Simulation summary

We ran DFT (r2SCAN) on cubic VWMoRu (space group F-43m) and found that its vanadium 3d density of states at the Fermi energy per eV per vanadium atom is 1.30, its tungsten 5d density of states at the Fermi energy per eV per tungsten atom is 0.71, its molybdenum 4d density of states at the Fermi energy per eV per molybdenum atom is 0.36 and its ruthenium 4d density of states at the Fermi energy per eV per ruthenium atom is 0.59.
We ran DFT (r2SCAN) on monoclinic Sc3CoSi3 (space group C2/m) and found that its scandium 3d density of states at the Fermi energy per eV per scandium atom is 0.59, its cobalt 3d density of states at the Fermi energy per eV per cobalt atom is 0.57 and its silicon 3p density of states at the Fermi energy per eV per silicon atom is 0.17.
When orthorhombic MnPd6In5 (space group Cmmm) is calculated with DFT (r2SCAN), the manganese 3d density of states at the Fermi energy per eV per manganese atom is 0.23, the palladium 4d density of states at the Fermi energy per eV per palladium atom is 0.20, the indium 5s density of states at the Fermi energy per eV per indium atom is 0.073 and the indium 5p density of states at the Fermi energy per eV per indium atom is 0.32.
We ran DFT (r2SCAN) on monoclinic Y4Ga5Si2 (space group P2/m) and found that its yttrium 4d density of states at the Fermi energy per eV per yttrium atom is 0.69, its gallium 4s density of states at the Fermi energy per eV per gallium atom is 0.053, its gallium 4p density of states at the Fermi energy per eV per gallium atom is 0.32 and its silicon 3p density of states at the Fermi energy per eV per silicon atom is 0.17.